We ran r²SCAN+rVV10 on Cl₅FRb₆ (No. 12) and found that its effective mass of holes in the [101̄] direction is 4.5 m0, its hole effective mass along b is 5.8 m0 and its effective mass of holes in the [101] direction is 6.6 m0.
When C8H17B10NO (P21) is calculated with r²SCAN+rVV10, the formation energy is -0.14 eV atom⁻¹.
When B₂O₆Rb₃Y (No. 164) is calculated with HSE06, the computed smallest direct gap is 4.36 eV and the computed Eg^SOC is 4.36 eV.
When Na2PtO3 (Fddd) is calculated with r²SCAN, the modulus of elasticity in shear is 65.4 GPa, the Young modulus is 165 GPa, the Poisson ratio (ν) is 0.26, the crystallographic density Dx is 7.20 g cm⁻³, the inverse volume compressibility is 115 GPa and the A^U is 0.41.
When Na2Tm2US6 (C2/m) is calculated with r²SCAN, the VB1–VB2 splitting in the spin channel of the VBM is 0.01 eV.
We ran r²SCAN on AgBa₆PdRh₂ (No. 146) and found that its n(Ba 5p) per atom summed over filled states is 6.0, its band center ε_5p − EF of occupied Ba states is -13.94 eV, its n(Rh 4d) per atom summed over filled states is 9.1, its band center ε_4d − EF of occupied Rh states is -1.60 eV, its n(Pd 4d) per atom summed over filled states is 9.7 and its band center ε_4d − EF of occupied Pd states is -2.73 eV.
We ran r²SCAN on Mg₄S₈Sc₃ (No. 12) and found that its light transmittance τv of a 10 nm layer is 90 %, its hyperbolic bandwidth is 0.33 eV and its average imaginary part of the interband relative permittivity (800–2500 nm) is 0.28.
When Sn₂SrZn₃ (No. 12) is calculated with r²SCAN, the dNN(Zn–Zn) is 2.45 Å, the minimum Zn–Sn interatomic distance is 2.66 Å and the minimum Sr–Zn interatomic distance is 3.39 Å.